{"formula": "IrCa₂Si", "sg": "R3m", "case": "neutral calcium vacancy (site 2 of 2), relative to the pure elements, supercell of 28 atoms", "xc": "DFT-PBEsol", "defect formation enthalpy ΔH_f [eV]": 2.43}
{"formula": "ZnLa₂Ca", "sg": "P4/mmm", "case": "neutral interstitial nitrogen, relative to the pure elements, supercell of 32 atoms", "xc": "optPBE-vdW", "remark": "doubtful: it includes the strain energy of another functional's geometry", "defect formation enthalpy ΔH_f [eV]": -2.73}
{"formula": "TiHf₃C₂N₂", "sg": "P4/mmm", "case": "neutral nitrogen-on-carbon antisite (next to 6 Hf), relative to the pure elements, supercell of 32 atoms", "xc": "DFT (r2SCAN)", "defect formation enthalpy ΔH_f [eV]": -1.61}
{"formula": "Rh₃Ru", "sg": "I4/mmm", "case": "neutral ruthenium-on-rhodium antisite (site 1 of 2), in the rhodium-rich limit, using a cell of 32 atoms", "xc": "MS0", "remark": "doubtful: it includes the strain energy of another functional's geometry", "defect formation enthalpy ΔH_f [eV]": -0.07}
{"formula": "Pt₅Ti₅Ge₃Si₂", "sg": "Imm2", "case": "neutral platinum vacancy (site 2 of 3), relative to the pure elements, supercell of 30 atoms", "xc": "DFT (r2SCAN)", "defect formation enthalpy ΔH_f [eV]": 3.60}
{"formula": "TlWOBr₄", "sg": "C2/m", "case": "neutral bromine vacancy (site 2 of 2), relative to the pure elements, supercell of 28 atoms", "xc": "DFT-PBEsol", "remark": "doubtful: it includes the strain energy of another functional's geometry", "defect formation enthalpy ΔH_f [eV]": 2.36}
{"formula": "MgHf12Al3", "sg": "P4/mmm", "case": "neutral Al-on-Hf antisite (site 2 of 5), 32-atom cell, from the pure elements", "xc": "TM", "remark": "doubtful: it includes the strain energy of another functional's geometry", "defect formation enthalpy ΔH_f [eV]": -0.28}
{"formula": "Ti₂MgC", "sg": "R-3m", "case": "neutral magnesium vacancy, relative to the pure elements, supercell of 28 atoms", "xc": "hybrid DFT (HSE06)", "remark": "doubtful: it includes the strain energy of another functional's geometry", "defect formation enthalpy ΔH_f [eV]": 1.55}
{"formula": "Hf7C3", "sg": "R-3m", "case": "neutral Hf vacancy (site 1 of 4), 30-atom cell, Hf-rich", "xc": "MACE-MPA-0 (machine-learned potential)", "defect formation enthalpy ΔH_f [eV]": 2.46}
{"formula": "AuMoV₂", "sg": "P4/mmm", "case": "neutral vanadium-on-molybdenum antisite, relative to the pure elements, supercell of 32 atoms", "xc": "DFT-PBEsol", "defect formation enthalpy ΔH_f [eV]": 0.01}
{"formula": "In₃PAs₂", "sg": "P-3m1", "case": "neutral phosphorus vacancy, relative to the pure elements, supercell of 24 atoms", "xc": "DFT (r2SCAN)", "remark": "doubtful: it includes the strain energy of another functional's geometry", "defect formation enthalpy ΔH_f [eV]": 0.43}
{"formula": "magnesium silicide", "sg": "P4/nmm", "case": "neutral magnesium-on-silicon antisite, in the magnesium-rich limit, using a cell of 24 atoms", "xc": "mBEEF", "remark": "doubtful: it includes the strain energy of another functional's geometry", "defect formation enthalpy ΔH_f [eV]": 1.25}
{"formula": "Ir₃HfCa₂", "sg": "P6₃/mmc", "case": "neutral hafnium vacancy, relative to the pure elements, supercell of 36 atoms", "xc": "DFT (r2SCAN)", "defect formation enthalpy ΔH_f [eV]": 3.59}
{"formula": "AsP", "case": "neutral arsenic vacancy in a sheet, in the phosphorus-rich limit, using a cell of 32 atoms", "xc": "DFT-PBEsol", "remark": "doubtful: a missing or small moment may come from starting with too little spin, or none", "defect formation enthalpy ΔH_f [eV]": 2.85}
{"formula": "IrTa₈", "sg": "I4/mmm", "case": "neutral tantalum vacancy (8-fold site), in the tantalum-rich limit, using a cell of 27 atoms", "xc": "DFT (r2SCAN)", "defect formation enthalpy ΔH_f [eV]": 3.06}
{"formula": "V₂Nb₃TaC₃", "sg": "P3m1", "case": "neutral niobium-on-tantalum antisite, relative to the pure elements, supercell of 36 atoms", "xc": "hybrid DFT (HSE06)", "remark": "doubtful: it includes the strain energy of another functional's geometry", "defect formation enthalpy ΔH_f [eV]": 0.18}
{"formula": "ZnRuSr₂O₆", "sg": "I4/m", "case": "neutral oxygen vacancy (6-fold site), relative to the pure elements, supercell of 40 atoms", "xc": "GAM", "remark": "doubtful: it includes the strain energy of another functional's geometry", "defect formation enthalpy ΔH_f [eV]": 1.02}
{"formula": "AgRhP₂O₈", "sg": "P-1", "case": "neutral phosphorus interstitial, relative to the pure elements, supercell of 36 atoms", "xc": "DFT-PBEsol", "remark": "doubtful", "defect formation enthalpy ΔH_f [eV]": -1.84}
{"formula": "Pb₇STe₆", "sg": "C2/m", "case": "neutral sulfur interstitial, relative to the pure elements, supercell of 42 atoms", "xc": "DFT-PBEsol", "defect formation enthalpy ΔH_f [eV]": 0.96}
{"formula": "CoTeI", "sg": "Pmmn", "case": "neutral iodine vacancy, relative to the pure elements, supercell of 24 atoms", "xc": "DFT (LDA)", "remark": "doubtful: it includes the strain energy of another functional's geometry", "defect formation enthalpy ΔH_f [eV]": 3.05}
{"formula": "Ga7As5Sb2", "sg": "P1", "case": "neutral O interstitial, 28-atom cell, from the pure elements", "xc": "DFT (r2SCAN)", "defect formation enthalpy ΔH_f [eV]": -1.10}
{"formula": "GaInAg₂Te₄", "sg": "I-42m", "case": "neutral tellurium vacancy, relative to the pure elements, supercell of 32 atoms", "xc": "DFT (r2SCAN)", "defect formation enthalpy ΔH_f [eV]": 2.22}
{"formula": "strontium tellurate", "sg": "C2/c", "case": "neutral strontium-on-tellurium antisite, relative to the pure elements, supercell of 24 atoms", "xc": "DFT (r2SCAN)", "remark": "doubtful: two programs disagree under PBEsol", "defect formation enthalpy ΔH_f [eV]": 2.85}
{"formula": "Y4ScP5", "sg": "I4/m", "case": "neutral O interstitial, 30-atom cell, from the pure elements", "xc": "DFT (r2SCAN)", "defect formation enthalpy ΔH_f [eV]": -2.03}